According to r2SCAN+rVV10, GaSiTe4 in I-4, tetragonal has a ρλ product along the least favorable axis of 24.2 ×10⁻¹⁶ Ω m².
At the r2SCAN level, YAu3 in Fm-3m shows a mean atoms-in-molecules (AIM) charge on Y of 1.86 e and a mean atoms-in-molecules (AIM) charge on Au of -0.62 e.
According to r2SCAN+rVV10, VHf3Te8 in R-3m, rhombohedral has a ΔHf of -0.82 eV per atom.
At the r2SCAN level, BaIr2Al9 in P6/mmm shows a mean interband ε″ (800–2500 nm) of 11.